Computed values

CuAgHgSnTe₄ (space group I-4, tetragonal) (+2.25% (001) biaxial strain, out-of-plane dimension fixed) was studied in SevenNet-0 (machine-learned potential), where its strain-induced change in total energy equals 8.535 meV atom⁻¹ and its average in-plane normal stress (+ tensile, − compressive) equals 1.738 GPa.